formula, space group, system, method, remark, result
diffusion of the interstitial Cu along the Σ9 (221)[1-10] symmetric tilt grain boundary in rock-salt TiN, -, -, RPBE, not checked against measurements; a path might leave an antisite behind, "migration barrier (along [11-4]) 4.14 eV; migration barrier in the easiest direction minus the bulk's 0.28 eV; migration barrier in the easiest direction minus the bulk's, plus the segregation energy -5.73 eV"
vanadium nitride (VN), P-6m2, Mo_{i} diffusion, RPBE on r2SCAN geometries, not checked against measurements; a lower path may be missing, "migration barrier (within the (001) plane) 2.31 eV; upper bound on the migration barrier (in all three dimensions) 2.87 eV; solution energy at the highest saddle (against bulk Mo) 12.34 eV; migration barrier as a true interstitial, never resting on a host atom's site 1.57 eV"
diffusion of the pair of substitutional P and a vacancy on Ni sites along the (011) twin boundary in MnP-type NiSi, -, -, RPBE, not checked against measurements; a path might leave an antisite behind, migration barrier (along [100]) 2.21 eV; migration barrier (along [01-1]) 1.87 eV
tantalum nitride (Ta5N6), P63/mcm, Ni_{i} diffusion, PBEsol on r2SCAN geometries, "not checked against measurements; may be a little too low, as the path may rely on the cell's periodic images", migration barrier (within the (001) plane) 3.52 eV; upper bound on the migration barrier (in all three dimensions) 7.38 eV; solution energy at the highest saddle (against bulk Ni) 5.78 eV
diffusion of the interstitial C along the coincidence interface of tetragonal MoSi2(110) with β-Si3N4(0001), -, "coincidence-site match of 3:1 surface cells, θ = 29.9°, Si3N4 strain 3.1%, 2.8%", r2SCAN, this method missed its lab check; an idealized interface, "migration barrier (along [-111]) 2.89 eV; migration barrier (in the plane, perpendicular to [-111]) 2.83 eV; migration barrier in the easiest direction minus the bulk's 2.31 eV; migration barrier in the easiest direction minus the bulk's, plus the segregation energy -2.55 eV"
HfSiO4, I41/amd, "Ni_{i} diffusion, path: the lowest for long-range travel along one line, charge 0", r2SCAN, not checked against measurements, migration barrier 0.17 eV; migration volume (positive if pressure raises the barrier) 0.2 Å³; slope of the migration barrier with tensile biaxial strain in the (001) plane -27 meV/%; slope of the migration barrier with tensile strain under uniaxial stress along [100] (minimum over orientations) -17 meV/%; slope of the migration barrier with tensile strain under uniaxial stress along [100] (maximum over orientations) -9 meV/%
molybdenum carbide (MoC), P-6m2, "lithium diffusion by exchange with a vacancy, substitutional on the Mo site, paired with V_Mo", optB86b-vdW on r2SCAN geometries, not checked against measurements; activation energies built on it missed their lab check, migration barrier (within the (001) plane) 2.57 eV; upper bound on the migration barrier (in all three dimensions) 3.36 eV; top of the highest hop in which the guest moves (above the lowest guest-vacancy pair) 0.82 eV
BN, F-43m, "Mo migration by the interstitial mechanism, path: the lowest for long-range travel, charge +2", r2SCAN, not checked against measurements, migration barrier 1.71 eV
intermetallic ScAl, Pm-3m, "tantalum diffusion by exchange with a vacancy, substitutional on the Sc site, paired with V_Sc", PBEsol on r2SCAN geometries, not checked against measurements; activation energies built on it missed their lab check, migration barrier (in all three dimensions) 1.82 eV; top of the highest hop in which the guest moves (above the lowest guest-vacancy pair) 1.82 eV
Hf, P63/mmc, Ni_{i} diffusion, optB86b-vdW on r2SCAN geometries, not checked against measurements; a lower path may be missing; activation energies built on it missed their lab check, migration barrier (along [001]) 0.38 eV; upper bound on the migration barrier (in all three dimensions) 0.40 eV
HfB2, P6/mmm, Ti migration by the interstitial mechanism, r2SCAN, not checked against measurements, "migration barrier (within the (001) plane) 0.83 eV; migration barrier (in all three dimensions) 0.91 eV; energy of the true interstitial above the lowest form, where it takes a host atom's site 0.10 eV; migration barrier as a true interstitial, never resting on a host atom's site 0.74 eV"
diffusion of the pair of substitutional B and a vacancy on Si sites along the (011) twin boundary in C54 TiSi2, -, with a the shortest axis and c the longest, RPBE, not checked against measurements, "migration barrier (along [100]) 1.18 eV; migration barrier (along [01-1]) 0.83 eV; migration barrier in the easiest direction minus the bulk's -0.04 eV; migration barrier in the easiest direction minus the bulk's, plus the segregation energy -0.50 eV"
Zr, P63/mmc, "niobium diffusion by exchange with a vacancy, substitutional on the Zr site, paired with V_Zr", RPBE on r2SCAN geometries, not checked against measurements, migration barrier (within the (001) plane) 0.67 eV; upper bound on the migration barrier (in all three dimensions) 0.77 eV; top of the highest hop in which the guest moves (above the lowest guest-vacancy pair) 0.67 eV; solute-vacancy binding energy (positive if they attract) 0.07 eV
Ni2Al3, P-3m1, "Ga migration by the vacancy mechanism, on Ni's site, paired with a vacancy of Ni", optB86b-vdW on r2SCAN geometries, "not checked against measurements; the whole cell distorts, so it may depend on the cell's size; an upper bound; activation energies built on it missed their lab check", migration barrier (within the (001) plane) 2.64 eV; upper bound on the migration barrier (in all three dimensions) 2.83 eV; top of the highest hop in which the guest moves (above the lowest guest-vacancy pair) 1.40 eV
RhAl, Pm-3m, "W migration by the vacancy mechanism, on Al's site, paired with a vacancy of Al", PBEsol on r2SCAN geometries, not checked against measurements; activation energies built on it missed their lab check, migration barrier (in all three dimensions) 3.58 eV; top of the highest hop in which the guest moves (above the lowest guest-vacancy pair) 3.58 eV
titanium tantalum nitride (TiTaN2), I41/amd, "gallium diffusion by exchange with a vacancy, ordered alloy, substitutional on the N site, paired with a N vacancy", RPBE on r2SCAN geometries, not checked against measurements; activation energies built on it missed their lab check, migration barrier (within the (001) plane) 2.51 eV; upper bound on the migration barrier (in all three dimensions) 2.52 eV; top of the highest hop in which the guest moves (above the lowest guest-vacancy pair) 2.42 eV
diffusion of the interstitial H in bulk RuAl, -, -, r2SCAN, this method missed its lab check, migration barrier 0.19 eV
Cu, Fm-3m, "rhodium diffusion by exchange with a vacancy, substitutional on the Cu site, paired with V_Cu", RPBE on r2SCAN geometries, not checked against measurements, migration barrier (in all three dimensions) 1.13 eV; top of the highest hop in which the guest moves (above the lowest guest-vacancy pair) 1.13 eV; solute-vacancy binding energy (positive if they attract) 0.00 eV
diffusion of the W self-interstitial along the coincidence interface of tetragonal WSi2(110) with Ti-terminated TiN(111), -, "coincidence-site match of 4:9 surface cells, θ = 0.2°, TiN strain 1.2%, 0.4%", PBEsol, "the same calculation in r2SCAN missed its lab check; an idealized interface; may depend on the cell's width; the defect's lowest form includes an antisite, and might come apart; a path might leave an antisite behind", "migration barrier (along [-111]) 2.57 eV; migration barrier (in the plane, perpendicular to [-111]) 2.57 eV; migration barrier in the easiest direction minus the bulk's 0.99 eV; migration barrier in the easiest direction minus the bulk's, plus the segregation energy -2.92 eV"
titanium carbide (TiC), Fm-3m, Li_{i} diffusion, optB86b-vdW on r2SCAN geometries, not checked against measurements, migration barrier (in all three dimensions) 1.53 eV; solution energy at the highest saddle (against bulk Li) 5.33 eV
HfN, Fm-3m, "Ga migration by the vacancy mechanism, on Hf's site, paired with a vacancy of Hf", PBEsol on r2SCAN geometries, not checked against measurements; activation energies built on it missed their lab check, migration barrier (in all three dimensions) 3.74 eV; top of the highest hop in which the guest moves (above the lowest guest-vacancy pair) 1.07 eV
ruthenium silicide (RuSi), Pm-3m, Be_{i} diffusion, RPBE on r2SCAN geometries, not checked against measurements, migration barrier (in all three dimensions) 0.88 eV; solution energy at the highest saddle (against bulk Be) 4.46 eV
NbN, P-6m2, "Fe migration by the vacancy mechanism, on Nb's site, paired with a vacancy of Nb", r2SCAN, not checked against measurements; activation energies built on it missed their lab check, migration barrier (within the (001) plane) 2.47 eV; upper bound on the migration barrier (in all three dimensions) 3.59 eV; top of the highest hop in which the guest moves (above the lowest guest-vacancy pair) 1.50 eV
niobium boride (NbB2), P6/mmm, "rhodium diffusion by exchange with a vacancy, substitutional on the Nb site, paired with V_Nb", r2SCAN, not checked against measurements; the ideal crystal is unstable in this method; activation energies built on it missed their lab check, migration barrier (within the (001) plane) 4.55 eV; upper bound on the migration barrier (in all three dimensions) 7.76 eV; top of the highest hop in which the guest moves (above the lowest guest-vacancy pair) 1.44 eV